Al_i in amorphous Ru50Ti50, inserted into the largest voids, then relaxed, average over sites / r2SCAN meta-GGA (remark: not checked against measurements; a learned potential made the glass; other atoms move most in some hops; some hops don't start from their lowest state; the glass settled further at some sites) / E_sol at the TS of the minimum-barrier hop (vs. bulk Al) 0.30 eV